Calculated properties

Compound	System	Functional	Nearest-neighbour distance from adsorbate Ru to surface Ru [Å]	Shortest F-Ru distance (adsorbate F, surface Ru) [Å]	Shortest O-Ru distance (adsorbate O, surface Ru) [Å]	Longest Ru–F bond in the adsorbed species [Å]	Adsorbate Ru–O bond length [Å]
RuOF4 adsorbed on the Ru(0001) surface precovered with 7.9 × 10^14 CO/cm²	in-plane cell area 1.02 nm²	rev-vdW-DF2	2.45	2.12	2.00	2.08	2.11